With HSE06 on r2SCAN+rVV10 geometries, we obtain for a free-standing (100) film of 4 cation layers cut from polar orthorhombic (Pca21) Hf0.5Zr0.5O2 (polar axis c, Hf and Zr in alternate planes, in-plane lattice relaxed, with areas as cut, bare, faces named by its polarization as cut) (remark: not checked against measurements; the film left that phase as it relaxed, and what it became depends on the search) an excess energy per surface area (mean of both faces, relative to the crystal) of 0.818 J/m² and an energy relative to the bulk monoclinic (P21/c) phase of 392.1 meV per cation.
With r2SCAN on r2SCAN+rVV10 geometries, we obtain for a vacuum-separated HfO2 (001) slab containing 4 cation planes and constructed from the tetragonal structure (space group P42/nmc) (orientation given for a 3.6 × 3.6 × 5.2 Å bulk cell, top and bottom each with 2 × (O exchanged for 2 F) per 25 Å²) (remark: not checked against measurements; the film left that phase as it relaxed, and what it became depends on the search) an excess energy per surface area (mean of both faces, relative to the crystal and free HF and H2O at 0 K) of -1.607 J/m² and an energy relative to the bulk monoclinic (P21/c) phase and free HF and H2O at 0 K of -489.9 meV per cation.
With r2SCAN on r2SCAN+rVV10 geometries, we obtain for a free-standing (001) film of 3 cation layers cut from polar orthorhombic (Pca21) ZrO2 (polar axis c, bare) (remark: not checked against measurements; includes the effect of the field from its faces' net charge; it may have no barrier to the lower form; only metastable) an excess energy per surface area (mean of both faces, relative to the crystal) of 2.190 J/m² and an energy relative to the bulk monoclinic (P21/c) phase of 1266.2 meV per cation.
With r2SCAN on r2SCAN+rVV10 geometries, we obtain for a free-standing (0001) film of 6 cation layers cut from wurtzite (P63mc) ZnO (2×2 cell, with 3 × (NH2⁻ added on the positive face and H⁺ added on the negative face) per 36 Å² cell) (remark: not checked against measurements; the relaxation didn't fully converge; unsure, as the film's gap is nearly or fully closed in r2SCAN+rVV10; includes the effect of the field from its faces' net charge) an excess energy per surface area (mean of both faces, relative to the crystal and free NH3 at 0 K) of 1.068 J/m² and an energy relative to the bulk wurtzite (P63mc) phase and free NH3 at 0 K of 200.8 meV per cation.